Calculated properties

clean Si(111)-2×2 with adatoms, band of the symmetric Ge-H stretch of GeH3 bonded to Si (one mode per cell) at the reacting site after the step GeH4(g) → GeH3* + H* (at an adatom and the nearest rest atom (bare Si and bare Si)), cell covering 1.5 square nanometres / GGA-PBEsol (remark: the product may have lower forms) / ω_harm: 2058 cm^-1
H-transfer step from adsorbed SiH₂I to the Mo(110) surface, SiH₂I* → SiHI* + H* / RPBE//rev-vdW-DF2 (remark: not checked against measurements) / reaction energy at infinite separation of the adsorbed species: -0.46 eV